DFT results

rev-vdW-DF2 predicts that NO on Rh(111) in the presence of preadsorbed EtCp (1.9 ligands/nm²) (in-plane cell area 1.57 nm²) has a minimum adsorbate–surface N–Rh distance of 2.02 Å and a d_N–O of the adsorbed species of 1.23 Å.